Calculated properties

Task: estimate the LAK on r²SCAN geometries result for an O atom (bonded to 2 Ga and 1 Zn; 3.82 Å from the defect) at interstitial H (charge +1; as a hydroxyl; nearest metals Zn at 2.3 Å, Zn at 2.4 Å, Zn at 2.5 Å, Zn at 2.8 Å and Zn at 3.2 Å) in amorphous Ga-Zn-O with Ga:Zn = 1:1 (remark: such values missed their lab check; a learned potential made the glass).
Answer: NQCC C_Q for ¹⁷O 4.95 MHz

Task: estimate the r²SCAN on r²SCAN+rVV10 geometries result for a Zn atom (bonded to 2 C, and to 2 O of the surface) of intact adsorbed ZnEt2 on surface-hydroxylated m-HfO2(-111) (2.3 OH_t and 2.3 OH_br per nm²) (adsorbate coverage of 0.76 per nm²).
Answer: ground-state QTAIM charge of Zn 0.98 e, Q_Bader of Zn (final state, incl. core-hole charge) 1.53 e and gain in QTAIM electron population of the adsorbate due to the core hole (exaggerates the charge transfer) 0.22

Q: What does RPBE//rev-vdW-DF2 give for surface decomposition of Si2Cl6* to SiCl2SiCl3* + Cl* on the Si termination of TiSi2(111) in the C54 phase (remark: not checked against measurements)?
A: The energy change of the surface reaction, each species adsorbed on its own is -0.32 eV.

Task: estimate the ωB97M-V//ωB97X-D3(BJ) result for the gas-phase dissociative ionization e⁻ + NiH(acac) → Ni(acac) + H⁺ + 2 e⁻ (acac: acetylacetonato) (remark: not checked against measurements).
Answer: thermodynamic threshold (T = 0 K) 15.82 eV

Task: estimate the scalar-relativistic MP2 result for a two-atom system of uncharged Na and Pb in free space (lowest electronic state found, relative to the separated-atom limit) (remark: not checked against measurements).
Answer: V(r = 0.8 Å) 289.3 eV

Task: estimate the transition-state theory on rev-vdW-DF2//r²SCAN+rVV10 result for the reaction Mo(cht)(CO)3 → Mo(cht)(CO)2* + CO (Mo(cht)(CO)3 = tricarbonyl(cycloheptatriene)molybdenum) at a full inhibitor layer of acetic acid (bound by AcOH + OH* → C2H3O2* + H2O; 3.4 per nm²) on amorphous SiO2 film surface with an areal OH density of 4.1/nm² (1.45 nm² surface unit cell, gas-phase pressure of 10 Pa) (remark: not checked against measurements; a spectator ligand has slipped on or left its metal; a structure isn't fully relaxed; from a constrained structure, not a true saddle; one patch of a glass that a learned potential made; the separated products may be too high; the slab has a lower form; with estimated vibrations).
Answer: lg(r_net / s⁻¹) per site, competing pathways excluded, T = 150 °C -22.4, lg(r_net / s⁻¹) per site, competing pathways excluded, T = 250 °C -18.4 and lg(r_net / s⁻¹) per site, competing pathways excluded, T = 350 °C -15.6

Task: estimate the r2SCAN result for a Ga atom (bonded to 4 O at 1.82 to 1.89 Å) in a-InGaZnO4 (low density, 5.53 g/cc) (non-defective cell, melt-quench realization 5) (remark: such values missed their lab check; a learned potential made the glass).
Answer: nuclear quadrupole coupling constant C_Q of ⁷¹Ga 14.5 MHz and electric field gradient asymmetry parameter 0.52

Task: estimate the ωB97M-V//ωB97X-D3(BJ) result for the gas-phase dissociation SiH(OEt)2⁺ → SiH(OEt)⁺ + OEt (remark: not checked against measurements; a structure keeps a stray imaginary mode).
Answer: 0 K dissociation energy 5.37 eV

Task: estimate the HSE06 on r²SCAN+rVV10 geometries result for Y–Ce co-doped polar o-phase HfO2 (Pca2_1) with Y on 6.25% and Ce on 3.12% of cation sites, compensated by vacancies on 1.56% of O sites (zero external stress, random alloy modelled by one Hf29Y2CeO63 SQS) (remark: not checked against measurements).
Answer: computed VBM–CBM gap (counting any defect levels) 3.54 eV

Q: What does LDA give for anatase TiO2 with 1 B for Ti and 1 F for O in 8 formula units (lowest arrangement found, stress-free, space group P1, the ideal anatase cell's axes a ≤ b) (remark: not checked against measurements; includes local shifts around the defects)?
A: The average Ti polar off-centering along a is 0.006 angstrom, the average Ti polar off-centering along b is 0.010 angstrom and the average c-axis polar displacement of titanium atoms is 0.038 angstrom.

Q: What does DD-PBE0 on HSE06 geometries give for P at the Si position neighboring a N-site vacancy (P_Si–V_N) in beta-trisilicon tetranitride (charge -1, spin 1/2, on the N site with 3 Si at a mean 1.74 Å, about C1 symmetry, nucleus: Si with 4 N at 1.73 to 1.74 Å, 3.14 Å from the atom with the most spin) (remark: this charge is never the stable one; the isotropic part lacks core polarization)?
A: The ²⁹Si isotropic hyperfine coupling constant is -34.8 MHz and the anisotropic ²⁹Si hyperfine constant b (A∥ = a + 2b) is -1.87 MHz.

Task: estimate the r²SCAN+rVV10 result for an unsupported (110) nanosheet of 10 cation layers taken from cubic rock-salt ZnO (Fm-3m) (zero adsorbate coverage) (remark: not checked against measurements).
Answer: avg. bond length (cation layer no. 1 from the surface, top/bottom avg.) 2.072 angstrom, avg. bond length (cation layer no. 2 from the surface, top/bottom avg.) 2.105 angstrom, avg. bond length (cation layer no. 3 from the surface, top/bottom avg.) 2.132 angstrom, avg. bond length (cation layer no. 4 from the surface, top/bottom avg.) 2.127 angstrom and avg. bond length (cation layer no. 5 from the surface, top/bottom avg.) 2.129 angstrom

Q: What does optB88-vdW//rev-vdW-DF2 give for CH3NC(CH3)NC on the (111) surface of nickel (remark: the same calculation in rev-vdW-DF2 missed its lab check)?
A: The formation energy taking CH4(g), NH3(g) and H2(g) as reference states is 4.04 eV.

Task: estimate the r2SCAN result for W at the Ga position (W_Ga) in monoclinic gallium sesquioxide (Ga site with O coordination number 6 and average bond distance 2.00 Å, supercell moment 0 μB for charge +3, 1 μB for charge +2).
Answer: offset ΔQ of the potential energy curve minima for charge states +3 and +2 2.00 amu^½ Å and max. atomic displacement, +3/+2 0.13 angstrom

Q: What does transition-state theory on PBE0-D3(BJ)//ωB97M-V give for the gas-phase reaction BiH2Cl → BiH + HCl (remark: not checked against measurements; the products need a change of spin)?
A: The log10 k∞ (s⁻¹) at 200 °C is -1.7, the log10 k∞ (s⁻¹) at 300 °C is 1.0 and the log10 k∞ (s⁻¹) at 400 °C is 2.9.

Q: What does ωB97M-V//ωB97X-D3(BJ) give for gaseous GaMe(CH2Ph) (name: (benzyl)(methyl)gallium) (remark: not checked against measurements)?
A: The first adiabatic ionization energy is 5.78 eV.

Q: What does RPBE//r²SCAN+rVV10 give for the reaction H(g) + CH3* → CH2* + H2(g) (abstraction by a radical) at a surface C atom on diamond (111) (H-terminated apart from the reacting site) (H* on an C next to the site, 0.88 nm² cell) (remark: not checked against measurements)?
A: The reactant adsorption energy (negative if bound) is 0.07 eV, the energy change on going from the separated reactants to the separated products is -0.36 eV, the energy of reaction from isolated reactants to adsorbed products, before any product desorbs is -0.34 eV and the energy needed to release the adsorbed product into the gas phase is -0.02 eV.

Q: What does scalar-relativistic CCSD(T) give for a two-atom system of uncharged V and Ge in free space (head-on approach along the lowest potential curve found, at the stated c.m. energy) (remark: not checked against measurements)?
A: The r_min at 1 eV is 1.799 angstrom, the r_min at 3 eV is 1.687 angstrom, the r_min at 10 eV is 1.494 angstrom, the r_min at 100 eV is 1.004 angstrom, the r_min at 300 eV is 0.760 angstrom and the r_min at 1000 eV is 0.532 angstrom.

Task: estimate the r2SCAN result for Cl at the Σ = 9 (221)[1-10] symmetric tilt grain boundary in bcc Mo (replacing Mo, 1.12 solute atoms per nm²).
Answer: smallest distance between an chlorine atom and any molybdenum atom 2.40 angstrom, Bader charge of the Cl solute -0.93 e and GB expansion along the plane normal, referenced to the clean GB -0.02 angstrom

Q: What does optB88-vdW//r²SCAN+rVV10 give for the reaction Ru(EtCp)2 → C14H17Ru* + H* (by C-H scission; Ru(EtCp)2 = bis(ethylcyclopentadienyl)ruthenium) at a full inhibitor layer of 2,2,6,6-tetramethyl-3,5-heptanedione (enol) (bound by Hthd → C11H19O2* + ½ H2; 1.3 per nm²), less one molecule per cell, on bare Cu(111) (1.48 nm² cell) (remark: not checked against measurements; an unconfirmed saddle; the inhibitors move aside, over an unknown barrier)?
A: The ΔE_TS (vs. separated reactants) is 0.40 eV, the E_a from the adsorbed state is 1.72 eV and the increase in TS energy caused by the inhibitor, relative to the uninhibited surface, each at its best site is 0.23 eV.

Task: estimate the harmonic transition-state theory on r²SCAN+rVV10//rev-vdW-DF2 result for the splitting of surface-bound Si2H6 into adsorbed SiH3SiH2 and one hydrogen adatom on the silicon-terminated (112) face of tetragonal MoSi2 precovered with 19.4 molybdenum atoms per square nanometer (slab area 1.24 × 10⁻¹⁴ cm² per cell) (remark: the same calculation in rev-vdW-DF2 missed its lab check on clean surfaces' barriers; an adsorbed state may be short-lived; a pose with a barely broken bond is lower; the surface itself rearranges; the layer rearranges into a lower form than its reference; only an estimate, as no saddle converged).
Answer: common logarithm of the rate constant of the back reaction in s⁻¹ per site, at 300 °C and unit coverages 4.3

Q: What does r²SCAN-D4/SMD//B3LYP-D4 give for the aqueous-phase Si-Si bond-breaking reaction of HF with SiH2(OH)-Si(SiH3)(GeH3)2 (a model compound for SiGe) (3 additional explicit H₂O, etchant at 1 mol L⁻¹, associative reaction path) (remark: this method missed its lab check; the change with temperature is unreliable)?
A: The log10 of the reaction rate per bond in 1/s from the Eyring equation at 80 °C with 1 M etchant is 2.1.

Q: What does r²SCAN+rVV10//rev-vdW-DF2 give for the reaction Ni(PF3)4(g) + SiH3CH3(g) → NiSi(s) + 4 PF3(g) + H2(g) + CH4(g) (remark: this method missed its lab check, putting depositions too far uphill)?
A: The reaction energy without zero-point or thermal corrections is 1.24 eV, the Δ_rG at 200 °C, p_i = 1 bar for every gas is -1.69 eV, the Δ_rG at 300 °C, p_i = 1 bar for every gas is -2.24 eV and the Δ_rG at 400 °C, p_i = 1 bar for every gas is -2.79 eV.

Q: What does B3LYP-D4/C-PCM with no outer waters give for aqueous [MoO2(C2H4NO2)(OH)(H2O)] (distorted octahedral, singlet, ligand bound by 1 O on N and 1 carbonyl O, protonated at amide N; ligand, in any protonation state: acetohydroxamate)?
A: The largest harmonic wavenumber is 3829 1/cm.